Simulation summary

According to HSE06, Ca3PbS4 [I4_132] has a calculated electronic band gap of 3.35 eV.

At the r²SCAN+rVV10 level, LaYO2(O2) [P2_1/m] shows a calculated electronic band gap of 3.85 eV.

According to HSE06, MgBe3S4 [P3m1] has a calculated electronic band gap of 3.54 eV.

According to r²SCANh, InGaBr3 [Pc] has a calculated electronic band gap of 3.56 eV.

At the r²SCANh level, LuBiO3 [R3c] shows a calculated electronic band gap of 4.25 eV.

At the r2SCAN level, ScZr2N3 [Immm] shows a calculated electronic band gap of 0.00 eV.

At the r2SCAN level, Hf6Zr7AsN12 [P-6m2] shows a calculated electronic band gap of 0.00 eV.

According to HSE06, KY2CuS4 [Cmcm] has a calculated electronic band gap of 1.90 eV.

According to HSE06, NaSbO2 [C2/c] has a calculated electronic band gap of 2.28 eV.

According to HSE06, Ca6La14Sn7GeO42 [R3] has a calculated electronic band gap of 3.91 eV.

At the HSE06+D3 level, LiBiF6 [R-3] shows a calculated electronic band gap of 4.87 eV.

According to r²SCAN+rVV10, Ge34Sb5 [P-1] has a calculated electronic band gap of 0.00 eV.

At the DD-r²SCANH with spin-orbit coupling level, InAl(BO3)2 [C2] shows a calculated electronic band gap of 5.99 eV.

According to HSE06+D3, PdMo13S26 [R3] has a calculated electronic band gap of 1.42 eV.

At the HSE06 level, Ba3GaN3 [Cmcm] shows a calculated electronic band gap of 1.50 eV.

At the HSE06 level, M-fergusonite DyTaO4 (remark: 4f levels left out) shows a calculated electronic band gap of 5.71 eV.